Calculated properties

Li4B9S9 [P-1] by r2SCAN shifted to the HSE06 gap → refractive index n (λ → ∞) 2.03, ε_inf 4.13, refractive index at 589 nm 2.10, Δn (long-wavelength limit) 0.081, Δn at 589 nm 0.094, Vd 22
KPrP4O12 [P21] by r2SCAN shifted to the HSE06 gap → refractive index n (λ → ∞) 1.59, ε_inf 2.53, refractive index at 589 nm 1.60, Δn (long-wavelength limit) 0.009, Δn at 589 nm 0.009, Vd 77
InAgP2O7 [No. 14] by r2SCAN shifted to the HSE06 gap → refractive index n (λ → ∞) 1.68, ε_inf 2.83, refractive index at 589 nm 1.70, Δn (long-wavelength limit) 0.017, Δn at 589 nm 0.018, Vd 64
LaHCl2 [No. 194] by r2SCAN+rVV10 shifted to the HSE06 gap → refractive index n (λ → ∞) 1.92, ε_inf 3.68, refractive index at 589 nm 1.96, Δn (long-wavelength limit) 0.128, Δn at 589 nm 0.142, Vd 31
C10H10O4 [P-1] by r2SCAN+rVV10 shifted to the HSE06 gap → refractive index n (λ → ∞) 1.72, ε_inf 2.95, refractive index at 589 nm 1.76, Δn (long-wavelength limit) 0.378, Δn at 589 nm 0.424, Vd 25
ScCm2TaO7 [No. 74] by r2SCAN shifted to the HSE06 gap → refractive index n (λ → ∞) 2.11, ε_inf 4.43, refractive index at 589 nm 2.15, Δn (long-wavelength limit) 0.046, Δn at 589 nm 0.051, Vd 35
CuPbF5 [No. 15] by r2SCAN shifted to the HSE06 gap → refractive index n (λ → ∞) 2.44, ε_inf 5.96, refractive index at 589 nm 2.28, Δn (long-wavelength limit) 0.800, Δn at 589 nm 0.355, optical absorption edge at 1 μm⁻¹ (direct transitions only) 1.49 eV
Hg2(H4TeO6)(H6TeO6)·2H2O [No. 2] by r2SCAN+rVV10 shifted to the HSE06 gap → refractive index n (λ → ∞) 1.76, ε_inf 3.09, refractive index at 589 nm 1.79, Δn (long-wavelength limit) 0.158, Δn at 589 nm 0.187, Vd 28
NdPmO2Se [P3m1] by r2SCAN shifted to the HSE06 gap → refractive index n (λ → ∞) 2.25, ε_inf 5.08, refractive index at 589 nm 2.33, Δn (long-wavelength limit) 0.034, Δn at 589 nm 0.035, Vd 22
PtAcRbO3 [No. 12] by r2SCAN shifted to the HSE06 gap → refractive index n (λ → ∞) 2.13, ε_inf 4.52, refractive index at 589 nm 2.21, Δn (long-wavelength limit) 0.201, Δn at 589 nm 0.260, optical absorption edge at 1 μm⁻¹ (direct transitions only) 3.47 eV
RaAg2SnS4 [I222] by r2SCAN+rVV10 shifted to the HSE06 gap → refractive index n (λ → ∞) 2.41, ε_inf 5.83, refractive index at 589 nm 2.58, Δn (long-wavelength limit) 0.129, Δn at 589 nm 0.148, optical absorption edge at 1 μm⁻¹ (direct transitions only) 2.89 eV
V2Mg3O8 [No. 166] by r2SCAN shifted to the HSE06 gap → refractive index n (λ → ∞) 1.98, ε_inf 3.91, refractive index at 589 nm 2.03, Δn (long-wavelength limit) 0.088, Δn at 589 nm 0.096, Vd 28
Tl4RbBr5 [No. 71] by r2SCAN+rVV10 shifted to the HSE06 gap → refractive index n (λ → ∞) 2.08, ε_inf 4.31, refractive index at 589 nm 2.18, Δn (long-wavelength limit) 0.016, Δn at 589 nm 0.025, Vd 14
Tl3CeU2Se6 [C2/m] by r2SCAN+rVV10 shifted to the HSE06 gap → refractive index n (λ → ∞) 2.89, ε_inf 8.36, refractive index at 589 nm 2.56, Δn (long-wavelength limit) 0.266, Δn at 589 nm 0.760, optical absorption edge at 1 μm⁻¹ (direct transitions only) 1.46 eV
Rb3Nd2TmTe6 [C2/m] by r2SCAN+rVV10 shifted to the HSE06 gap → refractive index n (λ → ∞) 2.48, ε_inf 6.13, refractive index at 589 nm 2.79, Δn (long-wavelength limit) 0.166, Δn at 589 nm 0.308, optical absorption edge at 1 μm⁻¹ (direct transitions only) 2.73 eV
C10H10Br8N2Sn [No. 2] by r2SCAN+rVV10 shifted to the HSE06 gap → refractive index n (λ → ∞) 1.90, ε_inf 3.60, refractive index at 589 nm 1.96, Δn (long-wavelength limit) 0.252, Δn at 589 nm 0.281, Vd 17